Simulation summary

We ran r2SCAN+rVV10 on Ba2ThS4 [Pbam, orthorhombic] and found that its distance to the next valence band is 0.00 eV.
When NaLiPo [Pnma] is calculated with r2SCAN+rVV10, the distance to the next valence band is 0.03 eV.
We ran r2SCAN+rVV10 on Cs4GeSe4 [P42/nmc] and found that its distance to the next valence band is 0.00 eV.
We ran r2SCAN on BaY6Si3B6O24F2 [P3m1] and found that its distance to the next valence band is 0.00 eV.
When C11H18N6 [P-1, triclinic] is calculated with r2SCAN+rVV10, the distance to the next valence band is 0.01 eV.
We ran r2SCAN+rVV10 on KAuS [Cmcm, orthorhombic] and found that its distance to the next valence band is 0.70 eV.
When LaCu2ScO2Se2 [P4mm, tetragonal] is calculated with r2SCAN, the distance to the next valence band is 0.00 eV.
When C10H12CdN2O8S2 [P2_1/c, monoclinic] is calculated with r2SCAN+rVV10, the distance to the next valence band is 0.00 eV.
We ran r2SCAN on SrZn2O3 [Immm] and found that its distance to the next valence band is 0.64 eV.
We ran r2SCAN+rVV10 on C14H14O2S2 [P-1, triclinic] and found that its distance to the next valence band is 0.39 eV.
We ran r2SCAN on CsSr4(BO3)3 [Ama2, orthorhombic] and found that its distance to the next valence band is 0.00 eV.
We ran r2SCAN+rVV10 on C15H20O2 [Cc, monoclinic] and found that its distance to the next valence band is 0.00 eV.